Computed values

r2SCAN+rVV10 gives a single Re adatom on free-standing graphene containing a reconstructed V2(555-777) divacancy (adsorption site, 70-atom periodic sheet) a work function on the side with the atom of 4.29 eV.
PBEsol gives a freestanding 0.99-nm-diameter nanowire oriented along the [110] direction of cubic cobalt metal in Fm3̄m, #225 (18 atoms in one repeat length) (remark: this method missed its lab check on elements' work functions) a work function of 4.65 eV.
PBEsol on rescaled r2SCAN geometries predicts that a freestanding 1.5-nm-diameter nanowire oriented along the [100] direction of tetragonal Os₂Al₃ in I4/mmm, #139 (40 atoms per unit cell, composition Al₂₄Os₁₆) (remark: this method missed its lab check on elements' work functions) has a work function of 4.21 eV.
r2SCAN predicts that a freestanding 5.01-nm-thick (100)-oriented thin film of cubic iridium in Fm3̄m, #225 (26-layer slab) (remark: this method missed its lab check on elements' work functions) has a work function of 5.65 eV.
r2SCAN+rVV10 gives initially bare Nb(110), after adsorbing 3.3 I per nm² (0.92 nm² cell) (remark: this method missed its lab check on level shifts) a work function of 4.01 eV and a change in surface work function compared with the surface before modification of -0.68 eV.
RPBE on rescaled r2SCAN geometries predicts that a freestanding 0.4-nm-thick (001)-oriented thin film of tetragonal diplatinum silicide in I4/mmm, #139 (3 atomic layers, symmetric Si termination) (remark: this method missed its lab check on elements' work functions) has a work function of 4.95 eV.
r2SCAN predicts that a free-standing 0.82 nm diameter [10-10] nanowire of Ta2N in P-3m1 (21 atoms per repeat, as Ta14N7) (remark: this method missed its lab check on elements' work functions; magnetic here, unlike the bulk, perhaps spuriously) has a work function of 3.85 eV.
RPBE on rescaled r2SCAN geometries predicts that a free-standing 1.16 nm thick (0001) film of Ti in P63/mmc (5 atomic layers) (remark: this method missed its lab check on elements' work functions) has a work function of 4.00 eV.
rev-vdW-DF2 gives an adlayer of CH3O on Al-terminated NiAl(100) (1.0 nm² cell) a work function at an adsorbate density of 7.0 nm⁻² of 2.38 eV, an average Bader charge per adsorbate at a coverage of 7.0 nm⁻² of -0.95 e, a work function at an adsorbate density of 8.0 nm⁻² of 2.54 eV, an average Bader charge per adsorbate at a coverage of 8.0 nm⁻² of -0.92 e, a work function at an adsorbate density of 9.0 nm⁻² of 2.59 eV and an average Bader charge per adsorbate at a coverage of 9.0 nm⁻² of -0.90 e.
rev-vdW-DF2 gives NH₂ adlayer on the Si/Ti-terminated Ti₅Si₃(0001) surface (supercell area of 1.44 nm²) (remark: the surface itself rearranges; at best metastable in rev-vdW-DF2; the program warned about an electronic state) a work function at an adsorbate density of 13.9 nm⁻² of 2.48 eV and an average Bader charge per adsorbate at a coverage of 13.9 nm⁻² of -0.73 e.
PBEsol on rescaled r2SCAN geometries gives a freestanding 0.96-nm-diameter nanowire oriented along the [110] direction of cubic ruthenium monosilicide in Pm3̄m, #221 (24 atoms per unit cell, composition Ru₁₂Si₁₂) (remark: this method missed its lab check on elements' work functions) a work function of 4.47 eV.
PBEsol on rescaled r2SCAN geometries predicts that a freestanding 1.24-nm-thick (100)-oriented thin film of cubic cobalt disilicide in Fm3̄m, #225 (9 atomic planes, Si termination on each side, ordered O adsorption on the top surface at 7.1 atoms nm⁻²) (remark: this method missed its lab check on elements' work functions) has a WF (avg. of top and bottom faces) of 4.88 eV.
RPBE on rescaled r2SCAN geometries gives a freestanding 0.85-nm-diameter nanowire oriented along the [21̄1̄0] direction of trigonal Ni₂Al₃ in P3̄m1, #164 (17 atoms per unit cell, composition Al₁₀Ni₇) (remark: this method missed its lab check on elements' work functions) a work function of 4.03 eV.
PBEsol on rescaled r2SCAN geometries gives a freestanding 2.98-nm-thick (001)-oriented thin film of orthorhombic titanium disilicide in Fddd, #70 (14-atomic-layer slab with an ordered overlayer of 5.1 N atoms per nm² adsorbed on its upper surface, axes chosen so that a < b < c) (remark: this method missed its lab check on elements' work functions) a WF (avg. of top and bottom faces) of 4.05 eV.
rev-vdW-DF2//r2SCAN+rVV10 predicts that initially clean Ag(100) after adsorption of 24.1 F atoms per nm² (1.33 nm² supercell) (remark: a rebuilt layer, which a real surface needn't reach; r2SCAN+rVV10 missed its lab check on level shifts) has a work function of 5.56 eV and a change in surface work function compared with the surface before modification of 1.03 eV.
PBEsol on rescaled r2SCAN geometries gives a freestanding 2.95-nm-thick (110)-oriented thin film of tetragonal titanium monoaluminide in P4/mmm, #123 (21-atomic-layer film, symmetric Al termination, indexed in the four-atom cell setting) (remark: this method missed its lab check on elements' work functions) a work function of 4.18 eV.
PBEsol on rescaled r2SCAN geometries gives a freestanding 1.21-nm-thick (010)-oriented thin film of orthorhombic palladium monosilicide in Pnma, #62 (7-layer slab) (remark: this method missed its lab check on elements' work functions) a work function of 4.72 eV.
PBEsol on rescaled r2SCAN geometries predicts that a freestanding 0.67-nm-thick (100)-oriented thin film of tetragonal niobium monophosphide in I4₁md, #109 (slab of 4 atomic layers, ordered O adlayer (2.6 atoms/nm²) on the top surface) (remark: this method missed its lab check on elements' work functions) has a WF (avg. of top and bottom faces) of 4.77 eV.
r2SCAN gives a freestanding 0.5-nm-thick (0001)-oriented thin film of trigonal Cu₂Al₃ in P3̄m1, #164 (5 atomic layers thick, Al surface and Cu subsurface layers on each side, 0.95 Å apart before relaxation) (remark: this method missed its lab check on elements' work functions) a work function of 4.42 eV.
rev-vdW-DF2 predicts that an adlayer of CH on Al/Cu-terminated θ-CuAl2(101) (1.41 nm² cell) (remark: the surface itself rearranges) has a work function at an adsorbate density of 4.3 nm⁻² of 4.25 eV, an average Bader charge per adsorbate at a coverage of 4.3 nm⁻² of -1.95 e, a work function at an adsorbate density of 6.4 nm⁻² of 4.23 eV and an average Bader charge per adsorbate at a coverage of 6.4 nm⁻² of -1.94 e.
PBEsol on rescaled r2SCAN geometries predicts that a freestanding 0.51-nm-thick (100)-oriented thin film of cubic ScAl in Pm3̄m, #221 (3 atomic layers, symmetric Al termination) (remark: this method missed its lab check on elements' work functions) has a work function of 4.07 eV.
r2SCAN predicts that a freestanding 1.03-nm-thick (0001)-oriented thin film of trigonal Pd₂Al₃ in P3̄m1, #164 (10 atomic layers thick, Al surface and Pd subsurface layers on each side, 1.02 Å apart before relaxation) (remark: this method missed its lab check on elements' work functions) has a work function of 4.21 eV.
rev-vdW-DF2 gives CH₃ adlayer on the Al/Ru-terminated RuAl(110) surface (supercell area of 1.01 nm²) a work function at an adsorbate density of 7.9 nm⁻² of 3.83 eV, an average Bader charge per adsorbate at a coverage of 7.9 nm⁻² of -0.40 e, a work function at an adsorbate density of 8.9 nm⁻² of 4.05 eV, an average Bader charge per adsorbate at a coverage of 8.9 nm⁻² of -0.41 e, a work function at an adsorbate density of 9.9 nm⁻² of 4.21 eV and an average Bader charge per adsorbate at a coverage of 9.9 nm⁻² of -0.40 e.
rev-vdW-DF2 predicts that an adlayer of CH on Al/Cu-terminated η2-CuAl(001) (axes b < c < a) (1.23 nm² cell) (remark: the surface itself rearranges; at best metastable in rev-vdW-DF2; lies above a mixture of thinner and denser layers in rev-vdW-DF2) has a work function at an adsorbate density of 10.6 nm⁻² of 3.84 eV and an average Bader charge per adsorbate at a coverage of 10.6 nm⁻² of -1.71 e.